Simulation summary

amorphous SiO<sub>2</sub> with 4.1 F atoms/nm², N atom (bonded to 2 C and Hf; N-C 1.45 to 1.46 Å, N-Hf 2.09 Å) of intact adsorbed HfCp(NMe2)3, surface concentration Γ = 0.69 nm⁻² | PBEsol ΔSCF on r2SCAN+rVV10 geometries (remark: its lab check passed, but had no case like this; one small patch, and a learned potential made the glass; the surface is metastable, as it has a lower form) | N 1s binding energy (referenced to the vacuum level of the adsorbate-free surface, calibrated to one measured line) 403.49 eV
(111) face of TiN with NH filling all positions of the missing next nitrogen layer, N atom (in C8H24N4Ta; bonded to 2 C and Ta; accepting an H bond from N; one of 4 alike) of the adsorbed product of the step N-H* + Ta(NMe2)5 → N-Ta(NMe2)4* + HNMe2, surface concentration Γ = 1.08 nm⁻² | RPBE ΔSCF on r2SCAN+rVV10 geometries (remark: its lab check passed, but had no case like this; an idealized termination; the product may have lower forms; the hole is probably overscreened in this small cell) | N 1s core-level binding energy (CLBE, Fermi-level reference, aligned to one measured peak) 398.31 eV | N 1s binding energy shift relative to the substrate peak 1.09 eV
bare (0001) β-Si<sub>3</sub>N<sub>4</sub>, surface N atom (bonded to 2 Si, and to Ta of the adsorbate; level with the adsorbate-free surface's top heavy atom) beside intact adsorbed Ta(NMe2)5, surface concentration Γ = 0.67 nm⁻² | HSE06 ΔSCF on r2SCAN+rVV10 geometries (remark: its lab check passed, but had no case like this; the surface is metastable, as it has a lower form; at best metastable, as a reacted form is lower) | N 1s binding energy (referenced to the vacuum level of the adsorbate-free surface, calibrated to one measured line) 402.65 eV | N 1s binding energy shift relative to the substrate peak -0.01 eV